{"compound": "Ag₂MgSiS₄", "space_group": "Pc", "method": "DFT-r2SCAN", "remark": "no self-trapped carrier was found", "STH binding energy [eV]": 0.00}
{"compound": "MgB9N", "space_group": "R-3m", "method": "DFT-r2SCAN", "remark": "no self-trapped carrier was found", "STH binding energy [eV]": 0.00}
{"compound": "chalcopyrite ZnSnP₂", "space_group": "I4̄2d", "method": "DFT-r2SCAN", "remark": "no self-trapped carrier was found", "STH binding energy [eV]": 0.00}
{"compound": "SrGaAlSe₄", "space_group": "P4/nbm", "method": "r2SCAN+rVV10", "remark": "no self-trapped carrier was found", "STH binding energy [eV]": 0.00}